Simulation summary

the removal of one fluorine atom from an isolated SiHF2 molecule to leave SiHF was studied in CCSD(T)//ωB97X-D3(BJ) (remark: not checked against measurements), where its bond dissociation energy (BDE) at 0 K equals 5.19 eV.